Task: estimate the r2SCAN result for La₄PNS₂ [P2/m, no. 10].
Answer: reflectance (λ = 450 nm) 25 %, reflectance (λ = 550 nm) 16 %, reflectance (λ = 633 nm) 7 % and reflectance (λ = 650 nm) 6 %